DFT results

Crystal  Space group  Functional  Bulk resistivity at room temperature [μΩ·cm]  experiment
ZrAgSn₂  P4/nmm  PBEsol+SOC  30.0  -
ZrSn₂  Fddd  PBEsol+SOC  16.0  -
eta-Ti₃N₂  R-3m  DFT (r2SCAN)  42.0  -
Ag₉ZnIn₂  P4/mmm  DFT (r2SCAN)  6.9  -
D019 WIr₃  P6₃/mmc  PBEsol+SOC  20.0  -
Hf₅Te₄  I4/m  DFT-PBEsol  63.0  -
ScAu₃  Pmmn  DFT (r2SCAN)  14.0  -
B2 IrAl  -  DFT (r2SCAN)  3.2  -
Y₃Ni₂Ga₇  Cmmm  DFT (r2SCAN)  32.0  -
AlB2-type HfB2  P6/mmm  DFT (r2SCAN)  5.1  resistivity 9 μΩ cm (hexagonal)
Hf₂Pd  I4/mmm  PBEsol+SOC  16.0  -
L12 ScIr₃  Pm-3m  DFT (r2SCAN)  21.0  -
FeRu₄Al₃  P4/mmm  DFT-PBEsol  15.0  -
Sc4S3  Cmmm  DFT (r2SCAN)  48.0  -
Zr4BN  Imma  DFT (r2SCAN)  32.0  -
BaGe  Cmcm  DFT (r2SCAN)  66.0  -
EuCuGa₃  I4mm  DFT-PBEsol  19.0  -
Sc₃Ge₂  P4/mbm  DFT (r2SCAN)  65.0  -
NbRh₃Ga₂  P4/mmm  DFT (r2SCAN)  11.0  -
WP₂  Cmc2₁  PBEsol+SOC  38.0  -
Ti₄GeSi₃  P2₁/m  DFT (r2SCAN)  25.0  -
Sc₄RhGa₁₂  Im-3m  DFT (r2SCAN)  23.0  -
ZrNi₄Zn  F-43m  DFT (r2SCAN)  33.0  -
HfSiSe  P4/nmm  PBEsol+SOC  24.0  -